Computed values

NiAs-type ScTe in P63/mmc, dilute Zn solute by r²SCAN+rVV10 (remark: it replaces Te; with a chemical potential of -2.6 eV for the replaced atom) → enthalpy of dissolution of the solute from its elemental form -0.02 eV
cubic SrSnF6 in Fm-3m, no. 225, hole self-trapping by DFT (r2SCAN) → energy gain of the trapped state over the delocalized state 1.79 eV, level energy relative to the VBM (E − E_VBM) 4.66 eV, lattice distortion energy 2.87 eV
tetragonal Mg2CrRh5B2 in P4/mbm, no. 127, (110) surface, terminated by half a layer of Cr, with MgRh2 beneath by DFT (r2SCAN) → surface relaxation Δz of the outer Cr atoms (relative to the slab center, outward positive) 0.09 Å
TiRu7O16 in Immm, Ru and Ti on each other's sites, charge: 0 by DFT (r2SCAN) → formation energy of a close antisite pair -0.19 eV